monoclinic K<sub>2</sub>Pt<sub>2</sub>Ge (C2/c, No. 15)
functional: DFT-r2SCAN
formation energy: -0.39 eV per atom

monoclinic Cs<sub>3</sub>SrBiZrTe<sub>3</sub> (P2<sub>1</sub>, No. 4)
functional: DFT-r2SCAN
formation energy: -1.17 eV per atom

AlTi4N5 (I4/mmm)
functional: DFT-r2SCAN
formation energy: -1.79 eV per atom

rhombohedral Cs<sub>6</sub>Sn<sub>43</sub>H<sub>6</sub> (R32, No. 155)
functional: DFT-r2SCAN
formation energy: -0.09 eV per atom